Simulation summary

Task: estimate the DFT-HSE06 result for the (010) surface of InGa3N3As [Cm] (5.2 Å film).
Answer: theoretical minimum direct energy gap 1.344 eV

Q: What does HISS give for a (001) film of AuBiO2 (about 12 Å thick (on the ordered crystal's own axes), with Y for the outermost Bi)?
A: The theoretical band gap E_g is 2.89 eV.

Task: estimate the DFT-r2SCAN result for the (010) surface of TaRh2 [Cmmm, #65] (11.9 Å film).
Answer: avg. NN distance r_NN 2.678 Å, vertical distance between the film's topmost and bottommost nuclei 9.903 Å and minimum nearest-neighbour distance 2.629 Å

Task: estimate the DFT-PBEsol result for In2Al2BP5 [Cm, #8].
Answer: average volume per atom 20.1 Å^3/atom

Q: What does DFT-r2SCAN give for KNaPdS2 [Cmc2_1, #36]?
A: The ΔH_f is -1.04 eV atom⁻¹.

Q: What does HISS give for Ba9In4N [P-1, #2]?
A: The electronic density of states near the Fermi level (within about 0.4 eV) is 0.869 states/eV per atom.

Q: What does r2SCAN+D3(BJ) give for the (100) surface of ordered Mg0.4Zn0.6S [I-4m2, #119] (5.8 Å film)?
A: The specific surface energy is 0.77 J m-2.

Q: What does OFR2 give for the (101) surface of NiAu2Zn3 [P4/mmm, #123] (8.6 Å film)?
A: The electronic density of states near the Fermi level (within about 0.2 eV) is 0.322 states/eV per atom.

Q: What does WC give for the (001) surface of PdHg [P213] (7.8 Å film)?
A: The electronic density of states near the Fermi level (within about 0.2 eV) is 0.350 states/eV per atom.

Q: What does optB88-vdW give for BaAgSbSe3 [P2_1/m, #11] (remark: doubtful: it includes the strain energy of another functional's geometry)?
A: The ΔH_f is -0.91 eV atom⁻¹.

Task: estimate the DFT-r2SCAN result for a neutral Sc monovacancy in ScTiPd2 [P4/mmm, #123] (32-atom cell).
Answer: electronic density of states near the Fermi level (within about 0.4 eV) 0.948 states/eV per atom

Task: estimate the PET-MAD-S 1.6 (machine-learned potential) result for the (010) surface of La2PtCuGe4 [Amm2] (6.5 Å film).
Answer: specific surface energy 1.11 J m-2

Q: What does DFT-r2SCAN give for a neutral Au monovacancy (next to 7 Au, 3 In and 2 Pd) in PdAu4In [C2/m, #12] (36-atom cell, from the pure elements)?
A: The defect formation enthalpy ΔH_f is 0.42 eV.

Task: estimate the SevenNet-0 (machine-learned potential) result for a neutral Ga monovacancy in GaPOS3 [P1, #1] (36-atom cell, from the pure elements).
Answer: defect formation enthalpy ΔH_f 3.47 eV

Task: estimate the DFT-r2SCAN result for SnGe2N4 [Fd-3m].
Answer: mixing energy relative to Ge3N4 and Sn3N4 in the Fd-3m structure 35.48 meV atom⁻¹, Poisson's ratio (Voigt–Reuss–Hill average) 0.248, empirically estimated Vickers hardness 20.21 GPa, polycrystalline longitudinal elastic wave velocity v_l 7.619 km s⁻¹, v_t (polycrystal) 4.410 km s⁻¹ and Debye temperature from elastic constants 654.7 K

Task: estimate the DFT-r2SCAN result for a Co-on-Pd substitution in MgTiPdIn [P4mm, #99] (12.5% Co).
Answer: a 3.093 Å, cell length c 7.540 Å, mean dopant-site bond length (CN = 12) 2.832 Å and per-atom volume change ΔV/V_0 -0.591 %